Simulation summary

With PBE+rVV10L, we obtain for a nanosheet of Bi₂Se₂Te (bilayer, one layer rotated by 180°, Se directly above Bi) an ionization potential of 5.53 eV.
With DFT (LDA), we obtain for Ti₂MoWSe₈ (P6̄m2) (superlattice with a 2 + 2 repeat) (remark: doubtful: it includes the strain energy of another functional's geometry) an enthalpy of formation of -0.82 eV per atom.
Calculations on Sr₂TiSnO₆ (R3̄m) (superlattice with a 2 + 2 repeat) with DFT (PBE) yield a ρ_calc of 5.580 g/cm³, a mean nearest-neighbour distance of 2.153 angstrom, a lattice parameter a of 5.686 angstrom, a lattice constant c of 27.92 angstrom, a mean Ti–neighbor distance (6 nearest neighbors) of 1.975 angstrom and a mean Sn–neighbor distance (6 nearest neighbors) of 2.049 angstrom.
Calculations on Sn4TeSeS6 (C2) (1 + 1 superlattice) with HSE06@PBE yield a theoretical energy band gap of 2.35 eV.
With PBE0@PBE, we obtain for Al₂B₂N₂AsP (P3m1) (superlattice with a 1 + 1 repeat) a theoretical energy band gap of 1.76 eV.
With PBE+D3(BJ), we obtain for a nanosheet of WSSe (bilayer, 180° twist, S above a hollow site) an interlayer binding energy Eb of the two sheets of 0.503 J m⁻².
Calculations on Ba4BiSb (P4/mmm) (2 + 2 superlattice) with SCAN (remark: doubtful: it includes the strain energy of another functional's geometry) yield an enthalpy of formation of -0.94 eV per atom.
Calculations on WMoSe₂S₂ (P3m1) (superlattice with a 4 + 4 repeat) with PBE+D3(BJ) yield an enthalpy of formation of -0.79 eV per atom.